Calculated properties

compound; space group; system; functional; remark; energy of formation [eV/atom]
monoclinic AlB2BiO6; #5; -; SevenNet-0 (machine-learned potential); -; -2.4
BiInO3; R3c; -; r²SCAN; -; -1.5
tetragonal Ag-Cu-Al compound AgCuAl; #107; -; LDA; doubtful: it includes the strain energy of another functional's geometry; -0.1
Ba2SrSb2; P-3m1; -; SevenNet-0 (machine-learned potential); -; -1.1
hexagonal Co-Cu compound CoCu3; #187; -; r2SCAN-L; doubtful: it includes the strain energy of another functional's geometry; 0.1
Au3In3S3Te2Se; Cm; -; GAM; doubtful: this method may have relaxed the cell to another structure than the given one; -0.2
Y5Ir4Ni; P4/mmm; -; HSE; doubtful: it includes the strain energy of another functional's geometry; -0.8
BeSnSb2; I-42d; -; vdW-DF2; -; 0.0
monoclinic Ga4P3Sb; #8; -; r²SCAN; -; -0.4
hexagonal Pt-Ni-Cu compound Pt2Ni3Cu5; #187; -; HSE; -; 0.1
FeRu2Ni2Cu; C2; -; rVV10; "not the ground state; doubtful: it includes the strain energy of another functional's geometry"; 0.2
monoclinic AsClSe; #12; atomically thin sheet, 1-layer-thick film; LDA; doubtful: it includes the strain energy of another functional's geometry; -0.4
Sr6RhSb2; P-62m; -; HSE; doubtful: it includes the strain energy of another functional's geometry; -0.7
tetragonal Ir-Zn compound Ir4Zn5; #139; -; GGA-PBEsol; -; -0.1
tetragonal Zr-Pt-Ag compound ZrPt6Ag; #123; -; BEEF-vdW; -; -0.5
triclinic Pd4S3Se; #2; -; r²SCAN; -; -0.5
orthorhombic zirconium tantalum carbide (ZrTaC2); #59; -; optB88-vdW; doubtful: it includes the strain energy of another functional's geometry; -0.9
monoclinic HgSeTe2Zn2; #6; -; r²SCAN; -; -0.5
rhombohedral Pb3Se2Sn2Te3; #160; -; LDA; doubtful: it includes the strain energy of another functional's geometry; -0.3
Co2Se2BrCl; P-1; -; rev-vdW-DF2; doubtful: it includes the strain energy of another functional's geometry; -0.5
orthorhombic Cs-Pt-Bi compound Cs2PtBi2; #63; -; PET-OMat-S (machine-learned potential); -; -0.3
Hf2ScRu4In; P2/m; -; r2SCAN+SOC; doubtful: it includes the strain energy of another functional's geometry; -0.7
monoclinic potassium silver gold sulfide (K2AgAuS2); #12; -; TM; doubtful: it includes the strain energy of another functional's geometry; -0.7
BaCoAuP; P4/nmm; -; BEEF-vdW; doubtful: it includes the strain energy of another functional's geometry; -0.7
trigonal rubidium potassium arsenide (RbK5As2); #156; -; r²SCAN; -; -0.5
CsRb2ScF6; Fm-3m; -; HSE; -; -3.4
tetragonal Mg-Hf-In compound MgHf12In3; #123; -; rev-vdW-DF2; doubtful: it includes the strain energy of another functional's geometry; -0.1
monoclinic lead zirconium oxide (PbZr3O7); #11; -; AM05; doubtful: it includes the strain energy of another functional's geometry; -3.0
monoclinic SSeZr; #8; -; MACE-MPA-0 (machine-learned potential); doubtful: it includes the strain energy of another functional's geometry; -1.4
rhombohedral Rb4SeTe; #166; -; HSE; -; -1.1
tetragonal AsP3Si4Ta2V2; #107; -; SevenNet-0 (machine-learned potential); -; -0.5
Nb3VS8; Imm2; -; rVV10; -; -1.1